DFT results

r2SCAN run on Ba3Nb3HO8 (C2/m) finished: largest atomic moment = 0.37 μB, magnetisation = 0.00 T, size of the spin polarisation at Fermi level = 0.00 %, lead of parallel spins over the best other order = -10 meV per magnetic atom